First-principles data

## diamond cubic Si (Fd-3m, no. 227), substitutional platinum dopant paired with interstitial oxygen, total spin moment of 1 μB in the +1 charge state and 0 μB in the 0 charge state
HSE results
remark: such barriers missed their lab check, and real ones can be far lower
ΔE<sub>b</sub> for e⁻ capture (Marcus), initial charge state +1: 1.82 eV
classical activation energy for hole capture at charge 0, from the CC diagram: 0.00 eV
nonradiative hole capture barrier in the Marcus approximation, charge state 0 before capture: 0.00 eV

## 4H-SiC (P63mc), Sc on Si's site next to a vacancy of Si, on the quasi-cubic site of Si and the quasi-cubic site of Si, net spin 1 μB at charge 0 and 2 μB at charge -1
DD-r2SCAN results
remark: the same atoms are lower as another defect; the spin is unsure; may be a broken-symmetry spin state; such barriers missed their lab check, and real ones can be far lower
ΔE<sub>b</sub> for e⁻ capture (Marcus), initial charge state 0: 1.58 eV
nonradiative hole capture barrier in the Marcus approximation, charge state -1 before capture: 0.40 eV

## monoclinic ZrO<sub>2</sub> (P2<sub>1</sub>/c, no. 14), selenium-on-oxygen substitution, 4-fold Zr-coordinated O site, mean distance 2.21 Å, total magnetic moment 0 μB for q = +6 and 1 μB for q = +5, metastable configuration for q = +6
HSE results
remark: it has rearranged away from the named sites; one charge is never the lowest (negative U); an unsure charge correction; other motions may carry the capture; the carrier changes its orbital on the way; one vibration describes it poorly; such barriers missed their lab check, and real ones can be far lower
ΔE<sub>b</sub> for e⁻ capture (Marcus), initial charge state +6: 0.35 eV

## α-Al<sub>2</sub>O<sub>3</sub> (R-3c, no. 167), zinc-on-aluminum substitution, total spin moment of 1 μB in the 0 charge state and 0 μB in the -1 charge state
HSE results
remark: the carrier changes its orbital on the way; such barriers missed their lab check, and real ones can be far lower
nonradiative hole capture barrier in the Marcus approximation, charge state -1 before capture: 0.01 eV